amorphous InGaZnO4 of low density (5.24 g/cm³), O atom (bonded to 2 Ga and 1 Zn; 3.81 Å from the defect) at an O vacancy (charge +2; the missing O was bonded to 1 In, 1 Ga and 1 Zn; nearest metals In at 2.5 Å, Zn at 2.7 Å, Ga at 2.8 Å, Zn at 3.0 Å and In at 3.1 Å); DFT-r2SCAN (remark: not checked against measurements; a learned potential made the glass; without the cell's charged background, about 0.2 eV higher per unit of positive charge; with the core hole its sign may differ); initial-state O 1s binding energy relative to the average for oxygen in the defect-free film 0.44 eV; defect-induced initial-state shift in the O 1s binding energy of the same atom 0.02 eV